Simulation summary

Formula	System	Theory	Remark	Harmonic vibrational frequency [cm-1]
α-cristobalite SiO2(101) with 4.9 single silanols per nm²	band of the O-H stretch of OH bonded to Hf and Si (one mode per cell) at the reacting site after the step O-HfCl3* + MeNH2 → O-HfCl2(NHMe)* + HCl (earlier: HfCl4 binds at O-H and loses Cl as HCl), 1.6 nm² cell	PBEsol	such values missed their lab check in r2SCAN+rVV10; another conformer than in r2SCAN+rVV10; the product may have lower forms	3513